Computed values

Calculations on amorphous As15Se85 with r2SCAN+rVV10 (remark: a learned potential made the glass; its conductivities tend to be high) yield a Cahill–Pohl κ_min at 300 K of 0.23 W/(m K), a high-temperature k_min from the Cahill model of 0.23 W/(m K), a compressional wave velocity of 1.98 km s⁻¹ and a transverse elastic wave velocity of 1.04 km s⁻¹. Calculations on amorphous 75.7In2O3-19.8SnO2-4.5Al2O3 (mol%) with r2SCAN with HSE06's shift (remark: a learned potential made the glass) yield a refractive index n at λ = 633 nm of 2.110. With r2SCAN+rVV10, we obtain for amorphous 74SnO2-15.6Ga2O3-10.4ZnO (mol%) (remark: a learned potential made the glass; this method failed its lab check; its conductivities tend to be low) an Allen–Feldman thermal conductivity κ_AF at T = 600 K of 0.961 W/(m K). With DFT (r2SCAN), we obtain for Fe57Si17B14Ni12 glass (remark: a learned potential made the glass) a harmonic phonon specific heat at 100 K of 0.238 J/(g K), a harmonic phonon specific heat at 150 K of 0.344 J/(g K), a harmonic phonon specific heat at 200 K of 0.408 J/(g K), a harmonic phonon specific heat at 250 K of 0.449 J/(g K), a harmonic phonon specific heat at 300 K of 0.475 J/(g K) and a harmonic phonon specific heat at 400 K of 0.505 J/(g K). Calculations on a Br dopant on a N site (Br_{N}) in amorphous Si40N40O20 with hybrid DFT (HSE06) (remark: this method failed its lab check in oxides; a learned potential made the glass) yield a SD of the (+2/0) level above E_V over sites of 0.82 eV. Calculations on amorphous 43.1CaO-19.8Al2O3-37.1SiO2 (mol%) with r2SCAN+rVV10 (remark: a learned potential made the glass) yield a Cahill–Pohl κ_min at 300 K of 1.1 W/(m K), a high-temperature k_min from the Cahill model of 1.3 W/(m K), a compressional wave velocity of 6.01 km s⁻¹ and a transverse elastic wave velocity of 3.32 km s⁻¹. Calculations on amorphous Si95H5 at 2.404 g/cm³ with r2SCAN+rVV10 (remark: a learned potential made the glass) yield a harmonic phonon specific heat at 500 K of 0.842 J/(g K) and a harmonic phonon specific heat at 600 K of 0.865 J/(g K). With r2SCAN+rVV10, we obtain for amorphous 77GeO2-16SiO2-7Bi2O3 (mol%) (remark: a learned potential made the glass; the cells have voids; this method failed its lab check; its conductivities tend to be low) an Allen–Feldman thermal conductivity κ_AF at T = 600 K of 0.553 W/(m K).